When Fe2Ir (Cmcm, orthorhombic) is calculated with r²SCAN, the bulk modulus is 221 GPa.